First-principles data

Q: What does RPBE give for GaAlN2 (P3m1)?
A: The calculated E_g^dir is 2.809 eV.

Task: estimate the GLLB-SC result for Hf2SnGeSi2N8 (Pm) (remark: doubtful).
Answer: directionally averaged hole effective mass (harmonic mean) 1.590 m₀

Q: What does PET-OMat-S (machine-learned potential) give for neutral As on the In site in Pt10In2AsP (Pmmm) (28-atom supercell, referenced to the pure elements)?
A: The defect formation energy is 1.74 eV.

Q: What does r2SCAN give for a Mg-on-In substitution in Zr2InC (P6_3/mmc) (-3% biaxial strain in the (0001) plane (indexed on the ordered cell), 25% Mg doping)?
A: The D(E) averaged from about 0.4 eV below to about 0.4 eV above E_F is 0.427 states/eV per atom.

Task: estimate the PBE result for the (11-20) surface of R8 germanium (16.0 Å slab, dangling bonds saturated with H) (remark: doubtful).
Answer: D(E) averaged from about 0.2 eV below to about 0.2 eV above E_F 0.030 states/eV per atom

Q: What does vdW-DF2 give for a neutral Ag monovacancy in LaAgSb2 (P4/nmm) (32 atoms/cell) (remark: doubtful)?
A: The D(E) averaged from about 0.4 eV below to about 0.4 eV above E_F is 0.364 states/eV per atom.

Task: estimate the PBE+D3(BJ) result for an isolated sheet of β-molybdenum(IV) telluride (thickness 1 layer).
Answer: cleavage energy E_cl 0.58 J/m2

Q: What does PBE give for F substituting for H in δ-TiH2 (Fm-3m) (1 in 16)?
A: The lattice parameter a is 4.487 Å, the average bond length at the dopant site (4 nearest neighbors) is 2.036 Å and the volumetric strain based on volume per atom is 4.442 %.